{"compound": "Mg8NiRh12CuAs12", "space_group": "Pm-3m, cubic", "method": "DFT-r2SCAN", "largest atomic moment [μB]": 0.74, "magnetisation [T]": 0.00, "size of the spin polarisation at Fermi level [%]": 0.00, "lead of parallel spins over the best other order [meV per magnetic atom]": -27}
{"compound": "Er6PdCl10", "space_group": "P-1, triclinic", "method": "r²SCAN+rVV10", "energy of formation [eV/atom]": -2.18}
{"compound": "ScTiN", "space_group": "R-3m, rhombohedral", "method": "DFT-r2SCAN", "volume [Å³/atom]": 14.1}
{"compound": "Ba2Sc2O5", "space_group": "P4/mmm, tetragonal", "method": "DFT-PBEsol", "net moment [μB/atom]": 0.00}
{"compound": "Cs7K2Ag3As2I6", "space_group": "R-3m, rhombohedral", "system": "ion: I, by: vacancy, directions: 1", "method": "a learned potential (on structures that it relaxed and DFT didn't)", "migration barrier for I by vacancies along the easiest path, by a learned potential [eV]": 0.43}
{"compound": "CaY3ZnGaSe8", "space_group": "Pmn21, orthorhombic", "system": "(021) face", "method": "r²SCAN+rVV10", "surface energy [J/m2]": 0.66}
{"compound": "HfNiPd", "space_group": "P4/nmm, tetragonal", "system": "neutral Ni vacancy (VNi), Ni-rich limit", "method": "DFT-r2SCAN", "defect formation energy [eV]": 1.08}
{"compound": "Zr6C5As2", "space_group": "R-3m, rhombohedral", "method": "DFT-r2SCAN", "density [g/cm³]": 6.65, "cohesive energy [eV/atom]": 6.89, "states at Fermi level [per eV per atom]": 0.185}